Calculated properties

crystal & symmetry & system & method & remark & result \\
\hline
W & Im-3m & randomly placed interstitial H atoms, 3.0 per 100 lattice sites, atoms at rest, averaged over directions & r2SCAN + Kubo-Greenwood on PBEsol geometries & not checked against measurements; the extrapolation to zero broadening is over 20% unsure & electrical resistivity in the T → 0 limit 1.8 μΩ·cm; residual electrical resistivity normalized by defect concentration 0.60 μΩ cm per % of sites \\
IrSi (iridium silicide) & Pnma, orthorhombic & O atoms dispersed at random in the lattice interstices, N_defects/N_sites = 6.0/100, static ions, directional average & PBEsol + Kubo-Greenwood & not checked against measurements; the true value may be far higher, owing to localization; part may come from the host's own distortion & electrical resistivity in the T → 0 limit 285 μΩ·cm; residual electrical resistivity normalized by defect concentration 48 μΩ cm per % of sites \\
VSi₂ (vanadium silicide) & P6₂22, hexagonal & V randomly substituted for Si, concentration 9% on the silicon sublattice, 5.8 per 100 sites overall, frozen ions, orientationally averaged & PBEsol + Kubo-Greenwood & not checked against measurements; the host has few or slow carriers, so it may be off severalfold & electrical resistivity in the T → 0 limit 168 μΩ·cm; residual electrical resistivity normalized by defect concentration 29 μΩ cm per % of sites \\
ZrSi & Cmcm & antisite disorder, long-range order parameter 0.75, where 1 is ordered and 0 random, atoms at rest, averaged over directions & r2SCAN + Kubo-Greenwood on PBEsol geometries & not checked against measurements; the lattice partly rebuilt itself on relaxing; a cell changed shape, which a film might not allow & electrical resistivity in the T → 0 limit 184 μΩ·cm \\